Simulation summary

At the PBEsol level, a (0001) film of elemental lead (thickness t ≈ 12 Å) (remark: doubtful) shows a density of states N(E) averaged over approximately EF ± 0.2 eV of 0.604 states/eV per atom.

At the PBEsol level, the (111) face of W3Ni intermetallic (space group Pm-3m, No. 221) (d_slab = 4.5 Å) shows a density of states N(E) averaged over approximately EF ± 0.2 eV of 1.133 states/eV per atom.

At the PBE level, the (111) face of CoCu2 intermetallic (space group Fm-3m, No. 225) (d_slab = 16.0 Å) (remark: doubtful: the cells may differ in a second way, such as a distortion that only some of them made, so their differences needn't come from the stated change) shows a density of states N(E) averaged over approximately EF ± 0.2 eV of 1.397 states/eV per atom, a spin polarization near the Fermi level of -77.03 % and a largest single-site spin moment (m_max) of 1.862 Bohr magnetons.

At the r2SCAN+SOC level, the (110) face of titanium niobium silicide TiNbSi4 (space group F222, No. 22) (d_slab = 6.2 Å) shows a density of states N(E) averaged over approximately EF ± 0.2 eV of 0.568 states/eV per atom.

At the PBE level, the (110) face of CuZnSn intermetallic (space group Fmmm, No. 69) (d_slab = 6.8 Å) shows a density of states N(E) averaged over approximately EF ± 0.2 eV of 0.264 states/eV per atom.

At the BLYP level, NiZnAl2 intermetallic (space group P21/m, No. 11) shows a density of states N(E) averaged over approximately EF ± 0.2 eV of 0.315 states/eV per atom.

At the PBEsol level, the (110) face of Ti2CoAl3 intermetallic (space group P4mm, No. 99) (d_slab = 4.1 Å) shows a density of states N(E) averaged over approximately EF ± 0.2 eV of 1.181 states/eV per atom.

According to PBEsol, a (11-20) film of nickel monotelluride (thickness t ≈ 8 Å) has a density of states N(E) averaged over approximately EF ± 0.2 eV of 0.642 states/eV per atom.

According to PBEsol, hexagonal diplatinum silicide (10-10) (d_slab = 5.6 Å) has a density of states N(E) averaged over approximately EF ± 0.2 eV of 0.396 states/eV per atom.

At the r2SCAN+rVV10 level, HfPtS2Te2 (space group Pm, No. 6) shows a density of states N(E) averaged over approximately EF ± 0.2 eV of 0.125 states/eV per atom.

At the r2SCAN level, yttrium tetraboride (100) (space group P4/mbm, No. 127) (d_slab = 10.6 Å) shows a density of states N(E) averaged over approximately EF ± 0.2 eV of 0.225 states/eV per atom.

According to r2SCAN, 1T-iron dichloride has a density of states N(E) averaged over approximately EF ± 0.2 eV of 0.669 states/eV per atom, an average band velocity magnitude at EF of 1.760 10⁵ m/s, a spin polarization near the Fermi level of -100 % and a largest single-site spin moment (m_max) of 3.523 Bohr magnetons. When FeCl2 (hexagonal, R-3m) is measured, the ordered moment is 4.4 μB (for Fe, neutron diffraction).